First-principles data

Task: estimate the DFT-r2SCAN result for Nb2V5MnSiB4 (space group Imm2).
Answer: density ρ 6.36 g cm⁻³, E_hull (compound itself excluded from the hull) 205 meV/atom, crystal binding energy relative to isolated atoms 5.85 eV per atom and D(EF) 0.60 per eV per atom

Task: estimate the r²SCAN+rVV10 result for BiBa2Br (space group R-3m).
Answer: density ρ 5.53 g cm⁻³ and crystal binding energy relative to isolated atoms 3.82 eV per atom

Task: estimate the r²SCAN+U result for Cu5CaO6 (space group P42/mmc).
Answer: density ρ 5.74 g cm⁻³ and E_hull (compound itself excluded from the hull) 30 meV/atom

Task: estimate the DFT-r2SCAN result for ordered W0.5Mo0.5N2 (space group P21).
Answer: density ρ 9.12 g cm⁻³ and crystal binding energy relative to isolated atoms 5.71 eV per atom

Q: What does DFT-r2SCAN give for chalcopyrite BeSiAs2?
A: The density ρ is 4.10 g cm⁻³, the E_hull (compound itself excluded from the hull) is -118 meV/atom and the crystal binding energy relative to isolated atoms is 3.85 eV per atom.

Task: estimate the r²SCAN+rVV10 result for BiSbSe3 (space group P21/m).
Answer: density ρ 6.68 g cm⁻³, E_hull (compound itself excluded from the hull) 9 meV/atom and crystal binding energy relative to isolated atoms 3.04 eV per atom

Q: What does r²SCAN+U give for V25O32 (space group P1)?
A: The density ρ is 4.98 g cm⁻³ and the E_hull (compound itself excluded from the hull) is 11 meV/atom.

Q: What does r²SCAN+U give for Fe4MnCaO8 (space group F-43m)?
A: The density ρ is 4.53 g cm⁻³ and the E_hull (compound itself excluded from the hull) is 54 meV/atom.

Task: estimate the DFT-r2SCAN result for Ba2SnO3 (space group P21/c).
Answer: density ρ 5.89 g cm⁻³, E_hull (compound itself excluded from the hull) -1 meV/atom and crystal binding energy relative to isolated atoms 5.09 eV per atom

Q: What does DFT-r2SCAN give for BaAlSn3 (space group P2/m)?
A: The density ρ is 5.54 g cm⁻³, the E_hull (compound itself excluded from the hull) is 10 meV/atom, the crystal binding energy relative to isolated atoms is 3.49 eV per atom and the D(EF) is 0.12 per eV per atom.

Q: What does r²SCAN+rVV10 give for NbCrYO7 (space group P-1)?
A: The density ρ is 4.03 g cm⁻³, the E_hull (compound itself excluded from the hull) is 45 meV/atom and the crystal binding energy relative to isolated atoms is 6.25 eV per atom.

Q: What does DFT-r2SCAN give for ordered ScSb0.5As0.5 (space group R-3m)?
A: The density ρ is 5.20 g cm⁻³, the E_hull (compound itself excluded from the hull) is 19 meV/atom, the crystal binding energy relative to isolated atoms is 4.71 eV per atom and the D(EF) is 0.15 per eV per atom.

Q: What does r²SCAN+rVV10 give for CuC (space group Cmcm)?
A: The density ρ is 5.95 g cm⁻³, the E_hull (compound itself excluded from the hull) is 757 meV/atom, the crystal binding energy relative to isolated atoms is 5.16 eV per atom and the D(EF) is 0.34 per eV per atom.
When CuC (face-centered tetragonal, CaC2-like) is measured, the density is 4.62 g/cm³ (pycnometry).

Task: estimate the DFT-PBEsol result for Rh5NiCa2B2 (space group P4/mbm).
Answer: density ρ 8.42 g cm⁻³, E_hull (compound itself excluded from the hull) 88 meV/atom and D(EF) 0.79 per eV per atom

Q: What does r²SCAN+U+rVV10 give for VCrF7 (space group P-1)?
A: The density ρ is 3.72 g cm⁻³ and the E_hull (compound itself excluded from the hull) is 6 meV/atom.

Task: estimate the r²SCAN+rVV10 result for Ni2CoP (space group P63cm).
Answer: density ρ 8.16 g cm⁻³, E_hull (compound itself excluded from the hull) 83 meV/atom, crystal binding energy relative to isolated atoms 4.93 eV per atom and D(EF) 0.55 per eV per atom